Calculated properties

With hybrid DFT (HSE06), we obtain for the neutral zinc vacancy (4-fold site) in Zn$_4$RbP$_3$ (R$\bar{3}$m) (32-atom cell, μ$_i$ = μ$_i$(pure element)) (remark: doubtful: it includes the strain energy of another functional's geometry) an E$_{form}$ of 1.97 eV.
With DFT (r2SCAN), we obtain for the neutral copper vacancy in SnCuSb$_2$ (I$\bar{4}$2d) (32-atom cell, μ$_i$ = μ$_i$(pure element)) an E$_{form}$ of 0.83 eV.
Calculations on the neutral antimony vacancy (site 1 of 2) in Pd$_4$Zr$_3$Sb$_4$ (I$\bar{4}$2m) (33-atom cell, μ$_i$ = μ$_i$(pure element)) with PET-OMat-S (machine-learned potential) yield an E$_{form}$ of 3.66 eV.
With AM05, we obtain for the neutral zinc vacancy in ZnFe$_4$W (F$\bar{4}$3m) (24-atom cell, μ$_i$ = μ$_i$(pure element)) (remark: doubtful: it includes the strain energy of another functional's geometry) an E$_{form}$ of 3.48 eV.
With DFT (LDA), we obtain for a neutral magnesium antisite on the cadmium site in SnCd$_2$MgO$_4$ (Amm2) (32-atom cell, μ$_i$ = μ$_i$(pure element)) (remark: doubtful: it includes the strain energy of another functional's geometry) an E$_{form}$ of -2.84 eV.
With r2SCAN+rVV10, we obtain for the neutral cobalt vacancy (site 2 of 3) in Al$_7$Ni$_4$Co$_3$ (Pm) (28-atom cell, μ$_i$ = μ$_i$(pure element)) an E$_{form}$ of 0.96 eV.
Calculations on the neutral silicon vacancy (site 10 of 12) in ordered Ge$_{0.25}$Si$_{0.75}$ (Pm) (32-atom supercell, Ge-rich conditions) with MACE-MPA-0 (machine-learned potential) yield an E$_{form}$ of 2.38 eV.
Calculations on the neutral aluminum vacancy in AlB$_2$As$_3$ (P3m1) (54-atom cell, μ$_i$ = μ$_i$(pure element)) with DFT (r2SCAN) (remark: doubtful) yield an E$_{form}$ of 1.22 eV.
With DFT (r2SCAN), we obtain for a neutral Au vacancy (next to 3 Au) in Sr2Au3Ga (Pmm2) (24-atom cell, from the pure elements) an E$_{form}$ of 1.19 eV.
With DFT (PBEsol), we obtain for a neutral molybdenum antisite on the tantalum site (site 4 of 5) in MoTa$_7$ (Pmmm) (32-atom supercell, Mo-rich conditions) an E$_{form}$ of -0.22 eV.
Calculations on the neutral zirconium vacancy (next to 3 Se and 3 Te) in Zr$_2$HfSe$_3$Te$_3$ (P3m1) (36-atom cell, μ$_i$ = μ$_i$(pure element)) with optB88-vdW (remark: doubtful: it includes the strain energy of another functional's geometry) yield an E$_{form}$ of 4.88 eV.
With DFT (PBEsol), we obtain for a neutral cobalt antisite on the titanium site (next to 4 Co, 1 Rh and 9 Ti) in CoRhTi$_4$ (P4/mmm) (24-atom cell, μ$_i$ = μ$_i$(pure element)) an E$_{form}$ of 1.02 eV.
With DFT (LDA), we obtain for the neutral arsenic vacancy in GaY$_4$AsS$_2$ (P2/m) (32-atom cell, μ$_i$ = μ$_i$(pure element)) (remark: doubtful: it includes the strain energy of another functional's geometry) an E$_{form}$ of 3.81 eV.
Calculations on a neutral As vacancy in LiMnAs (P4/nmm) (24-atom cell, from the pure elements) with SevenNet-l3i5 (machine-learned potential) yield an E$_{form}$ of 2.35 eV.
With DFT (PBEsol), we obtain for the neutral copper vacancy in Cu$_4$Au (C2/m) (30-atom supercell, Au-rich conditions) (remark: doubtful: it relaxed to a cell whose proportions differ from the given one's by over 8%) an E$_{form}$ of 1.00 eV.
With GAM, we obtain for a neutral Y vacancy in YRh3P (I4mm) (25-atom cell, from the pure elements) (remark: doubtful: it includes the strain energy of another functional's geometry) an E$_{form}$ of 3.82 eV.